When PdSnTi6 (Pm-3, no. 200) is calculated with r²SCAN (remark: without LO-TO splitting), the top optical phonon is 328 cm-1. We ran MACE-MPA-0 (machine-learned potential) on NiSi2Sr (R-3m, no. 166) and found that its volume is 19.1 Å³/atom. When ordered Hf0.5Zr2.5Rh2Cu (I4mm, no. 107) (biaxial ε_∥ = +1.5%, (110) plane) is calculated with PBEsol, the calculated band gap is 0.00 eV. When BeHgMg2Te4 (P-42m, no. 111) is calculated with MACE-MPA-0 (machine-learned potential), the volume is 31.9 Å³/atom.